First-principles data

With ωB97X-D3(BJ), we obtain for gaseous InCl2(hmds) (name: (bis(trimethylsilyl)amido)dichloroindium) a zero point energy (ZPE) of 6.314 eV. Calculations on gaseous Ti(OMe)4(NHMe2)⁻ (doublet, anion of: (dimethylamine)tetramethoxotitanium) with ωB97X-D3(BJ) yield a zero point energy (ZPE) of 7.060 eV. Calculations on gaseous TaCl3(OiPr)2⁺ (doublet, cation of: trichlorodiisopropoxotantalum) with ωB97X-D3(BJ) yield a zero point energy (ZPE) of 5.497 eV. With ωB97X-D3(BJ), we obtain for gaseous NiMe2(cod)⁺ (doublet, rearranged, cation of: (1,5-cyclooctadiene)dimethylnickel) a zero point energy (ZPE) of 7.087 eV. With ωB97X-D3(BJ), we obtain for gaseous SbMe2(OSiMe3)⁻ (doublet, anion of: dimethyl(trimethylsiloxo)antimony) (remark: the ion is at best metastable) a zero point energy (ZPE) of 5.064 eV. With ωB97X-D3(BJ), we obtain for gaseous Sc(NH2)(OEt)2⁻ (doublet, anion of: amidodiethoxoscandium) a zero point energy (ZPE) of 4.421 eV. Calculations on gaseous SbH2(NEt2)⁺ (doublet, cation of: (diethylamido)dihydridoantimony) with ωB97X-D3(BJ) (remark: the ion is at best metastable) yield a zero point energy (ZPE) of 4.168 eV. With ωB97X-D3(BJ), we obtain for gaseous Y(NEtMe)2(OH)⁻ (doublet, anion of: bis(ethylmethylamido)(hydroxo)yttrium) a zero point energy (ZPE) of 6.246 eV. Calculations on gaseous CoCp(NMe3)⁺ (quartet, cation of: (cyclopentadienyl)(trimethylamine)cobalt) with ωB97X-D3(BJ) yield a zero point energy (ZPE) of 5.683 eV. With ωB97X-D3(BJ), we obtain for gaseous Co(OAc)3⁻ (quartet, anion of: tris(acetato)cobalt) a zero point energy (ZPE) of 4.174 eV. With ωB97X-D3(BJ), we obtain for gaseous TiCl3(dmp) (name: trichloro(3-dimethylaminopropyl)titanium) a zero point energy (ZPE) of 4.758 eV. With ωB97X-D3(BJ), we obtain for gaseous ScCp2Br⁺ (doublet, cation of: bromobis(cyclopentadienyl)scandium) a zero point energy (ZPE) of 4.634 eV. With ωB97X-D3(BJ), we obtain for gaseous Zr(NCO)(NMe2)3⁻ (doublet, anion of: tris(dimethylamido)(isocyanato)zirconium) a zero point energy (ZPE) of 6.912 eV. Calculations on gaseous CrCp(CO)(NO)⁻ (doublet, anion of: carbonyl(cyclopentadienyl)(nitrosyl)chromium) with ωB97X-D3(BJ) yield a zero point energy (ZPE) of 2.704 eV. Calculations on gaseous MoF5(hmds) (name: (bis(trimethylsilyl)amido)pentafluoromolybdenum) with ωB97X-D3(BJ) yield a zero point energy (ZPE) of 6.654 eV. Calculations on gaseous MgCl(NiPr2)⁺ (doublet, cation of: chloro(diisopropylamido)magnesium) with ωB97X-D3(BJ) yield a zero point energy (ZPE) of 5.331 eV. With ωB97X-D3(BJ), we obtain for gaseous Hf(NMe2)3(OAc)⁺ (doublet, cation of: (acetato)tris(dimethylamido)hafnium) a zero point energy (ZPE) of 8.081 eV. With ωB97X-D3(BJ), we obtain for gaseous Co(EtCp)(OH)⁻ (triplet, anion of: (ethylcyclopentadienyl)(hydroxo)cobalt) a zero point energy (ZPE) of 4.098 eV. With ωB97X-D3(BJ), we obtain for gaseous Sn(Me-amd)2⁻ (doublet, rearranged, anion of: bis(N,N'-dimethylacetamidinato)tin) (remark: the ion is at best metastable) a zero point energy (ZPE) of 7.151 eV. Calculations on gaseous SeMe(tBu)⁻ (doublet, in loosely held pieces, anion of: (tert-butyl)(methyl)selenium) with ωB97X-D3(BJ) (remark: the ion is at best metastable) yield a zero point energy (ZPE) of 4.208 eV. Calculations on gaseous Cu(acac)(py) (name: (acetylacetonato)(pyridine)copper) with ωB97X-D3(BJ) yield a zero point energy (ZPE) of 5.571 eV. Calculations on gaseous BMe3(PMe3) (name: trimethyl(trimethylphosphine)boron) with ωB97X-D3(BJ) yield a zero point energy (ZPE) of 6.295 eV. With ωB97X-D3(BJ), we obtain for gaseous Co(vtms)(CO)(NO) (name: carbonyl(nitrosyl)(vinyltrimethylsilane)cobalt) a zero point energy (ZPE) of 4.665 eV. Calculations on gaseous PdH(hfac)⁺ (doublet, rearranged, cation of: (hexafluoroacetylacetonato)hydridopalladium) with ωB97X-D3(BJ) yield a zero point energy (ZPE) of 2.164 eV.